compound  space group  method  remark  result
radium carbonate(100) surface  Pnma  r²SCAN+rVV10  -  specific surface energy 0.5 J/m²
RbNaLu2O4  P63/mmc  r²SCAN  -  cell volume per atom 15 Å³ per atom
NaScSe2  R-3m  HSE  -  theoretical E_g 2.2 eV
KLa4Ti12Bi18  Fmm2  r²SCAN+rVV10  the magnetic order is undecided  net magnetization 0.0 μB per atom